Calculated properties

DD-PBE0 run on oxygen vacancy containing a single hydrogen atom, low-density amorphous InGaZnO4, 5.53 g/cc, mean value over the sites (remark: a learned potential made the glass; not checked against measurements; some of its traps are shallow in r2SCAN, and may ionise in a larger cell) finished: transition level below conduction band (+1/-1) = -0.04 eV, transition level below conduction band (+1/-1, after any downhill hop at each charge) = -0.15 eV
r2SCAN+rVV10 run on α-cristobalite SiO2(101) with 4.9 single silanols per nm², loss peak (mostly the O-H stretch of weakly hydrogen-bonded OH bonded to Si; the higher in wavenumber of 2 such) in the infrared difference spectrum (after less before, reacting groups only, field normal to the surface, 20 cm-1 line width) of the step O-HfCl3* + NH3 → O-HfCl2(NH2)* + HCl (earlier: HfCl4 binds at O-H and loses Cl as HCl), 1.6 nm² cell (remark: such values missed their lab check in r2SCAN+rVV10; the product may have lower forms) finished: harmonic wavenumber = 3783 cm-1
optB88-vdW//rev-vdW-DF2 run on reaction Ru(acac)2(CO)2(g) + 2 BH3(g) → Ru(s) + 2 BH2OC(CH3)(CHC(CH3)(O))(g) + 1/4 Hacac(g) + 3/4 CO2(g), Hacac: acetylacetone (enol), acac: acetylacetonate (remark: this method missed its lab check, putting depositions too far uphill) finished: electronic reaction energy = -4.12 eV, reaction free energy with each gas at 1 bar (200 °C) = -3.79 eV, reaction free energy with each gas at 1 bar (300 °C) = -3.77 eV, reaction free energy with each gas at 1 bar (400 °C) = -3.74 eV
r2SCAN+rVV10 run on 2×1-reconstructed Si(100) with both atoms of each dimer terminated by one Cl apiece, Mo(CO)6 adsorbed, simulation cell cross-section 1.18 nm² finished: shortest distance from the molecule's O to the surface's Cl = 3.29 Å